formula, space group, case, functional, remark, result
IrPt2, "P-3m1, No. 164", "iron on the iridium site (Fe_{Ir}), 1/9 substitution", r2SCAN, -, lattice constant a 2.770 Å; lattice constant c 6.715 Å; mean distance from the doped site to its 12 nearest neighbours 2.721 Å; change in volume per atom -0.296 %
KLiCu2Br4, I222, "Zn substituting for Li, 1 in 4", r2SCAN, -, lattice constant a 6.889 Å; lattice constant b 7.866 Å; lattice constant c 8.337 Å; mean distance from the doped site to its 4 nearest neighbours 2.728 Å; change in volume per atom 1.412 %
CaRuZn, "C2/m, No. 12", "magnesium on the calcium site (Mg_{Ca}), 1/12 substitution", r2SCAN, -, lattice constant a 9.217 Å; lattice constant b 5.428 Å; lattice constant c 5.135 Å; mean distance from the doped site to its 16 nearest neighbours 3.119 Å; change in volume per atom -1.018 %
barium iron niobate, "Fm-3m, No. 225", -, HSE06, not the ground state, lattice constant a 8.087 Å; density 6.522 g/cm³; mean distance to the nearest neighbour 2.170 Å; mean distance from Ba to its 12 nearest neighbours 2.859 Å
Nb11CuO12, "I4/mmm, No. 139", -, PBEsol, -, lattice constant a 8.398 Å; lattice constant c 8.284 Å
K2TlVSe4, "I-42m, No. 121", -, HSE06, -, lattice constant a 8.016 Å; lattice constant c 7.797 Å; density 4.305 g/cm³; mean distance to the nearest neighbour 2.637 Å; shortest distance between two atoms 2.273 Å
Ti3Sb, "I4/mmm, No. 139", -, r2SCAN, -, lattice constant a 4.064 Å; lattice constant c 8.650 Å
Ca2Pb4Te3Se3, Pmmm, -, HSE06, -, lattice constant a 4.451 Å; lattice constant b 6.324 Å; lattice constant c 13.40 Å; density 6.730 g/cm³; mean distance to the nearest neighbour 3.133 Å; mean distance from Te to its 6 nearest neighbours 3.156 Å
Au5Cu, "P-62m, No. 189", "silver on the gold site (Ag_{Au}) (next to 9 Au and 3 Cu), 1/30 substitution", r2SCAN, -, lattice constant a 4.960 Å; lattice constant c 4.708 Å; mean distance from the doped site to its 12 nearest neighbours 2.873 Å; change in volume per atom -0.081 %
BaIr2Sn2, I4/mmm, -, PBEsol, -, lattice constant a 4.434 Å; lattice constant c 11.83 Å; density 10.84 g/cm³; mean distance to the nearest neighbour 2.792 Å; shortest distance between two atoms 2.613 Å
V8Al, C2/m, -, r2SCAN, -, lattice constant a 9.462 Å; lattice constant b 8.957 Å; lattice constant c 3.041 Å; density 5.912 g/cm³; mean distance to the nearest neighbour 2.546 Å; mean distance from Al to its 14 nearest neighbours 2.814 Å
Rb3NaW2O8, "P-3m1, No. 164", "vanadium on the tungsten site, 1/6 substitution", r2SCAN, -, lattice constant a 6.133 Å; lattice constant c 7.899 Å; mean distance from the doped site to its 4 nearest neighbours 1.711 Å; change in volume per atom -0.538 %
L12 trinickel silicide, -, "bismuth on the silicon site (Bi_{Si}), 1/8 substitution", r2SCAN, -, lattice constant a 3.508 Å; mean distance from the doped site to its 12 nearest neighbours 2.592 Å; change in volume per atom 3.804 %
Ga6AlSb7, Cm, "Ge substituting for Ga (site 2 of 6), 1 in 18", r2SCAN, -, lattice constant a 7.553 Å; lattice constant b 4.364 Å; lattice constant c 24.89 Å; mean distance from the doped site to its 4 nearest neighbours 2.707 Å; change in volume per atom 0.883 %
Al5AsSb4, "I-4, No. 82", "bismuth on the antimony site (Bi_{Sb}), 1/16 substitution", r2SCAN, -, lattice constant a 9.615 Å; lattice constant c 6.085 Å; mean distance from the doped site to its 4 nearest neighbours 2.724 Å; change in volume per atom 0.422 %
Rh2NiZn3, "P-3m1, No. 164", "gallium on the zinc site (Ga_{Zn}) (next to 1 Ni, 7 Rh and 6 Zn), 1/18 substitution", r2SCAN, -, lattice constant a 4.164 Å; lattice constant c 10.21 Å; mean distance from the doped site to its 14 nearest neighbours 2.736 Å; change in volume per atom 0.051 %
NbNi35, P-6m2, -, PBEsol, -, lattice constant a 7.381 Å; lattice constant c 8.073 Å
Mg3TiZn8, "P3m1, No. 156", "cadmium on the magnesium site (Cd_{Mg}) (next to 4 Mg and 12 Zn), 1/9 substitution", r2SCAN, -, lattice constant a 5.092 Å; lattice constant c 8.352 Å; mean distance from the doped site to its 16 nearest neighbours 3.046 Å; change in volume per atom 0.086 %
alpha-titanium(III) oxide, -, "fluorine on the oxygen site (F_{O}), doped with 4.17% fluorine", r2SCAN, -, lattice constant a 5.105 Å; lattice constant c 13.80 Å; mean distance from the doped site to its 4 nearest neighbours 2.175 Å; change in volume per atom 0.669 %
Ag2CdSnS3Se, "Cm, No. 8", "chlorine on the sulfur site (Cl_{S}) (site 1 of 2), doped with 16.7% chlorine", r2SCAN, -, lattice constant a 8.427 Å; lattice constant b 8.090 Å; lattice constant c 7.486 Å; mean distance from the doped site to its 4 nearest neighbours 2.795 Å; change in volume per atom 2.858 %
Mn3Co, P63/mmc, -, r2SCAN, -, lattice constant a 4.919 Å; lattice constant c 3.905 Å; density 9.080 g/cm³; mean distance to the nearest neighbour 2.402 Å; shortest distance between two atoms 2.390 Å
In2GaAl3As6, "P1, No. 1", "silicon on the aluminum site (Si_{Al}) (site 2 of 3), 1/12 substitution", r2SCAN, -, lattice constant a 4.110 Å; lattice constant b 8.253 Å; lattice constant c 9.178 Å; mean distance from the doped site to its 4 nearest neighbours 2.412 Å; change in volume per atom 0.199 %
Cd5STe4, "I-4m2, No. 119", "iodine on the sulfur site (I_{S}), 1/5 substitution", r2SCAN, -, lattice constant a 4.594 Å; lattice constant c 32.11 Å; mean distance from the doped site to its 4 nearest neighbours 3.125 Å; change in volume per atom 2.569 %
Y6As3TeS2, "C2/m, No. 12", -, r2SCAN, -, lattice constant a 17.83 Å; lattice constant b 4.092 Å; lattice constant c 8.220 Å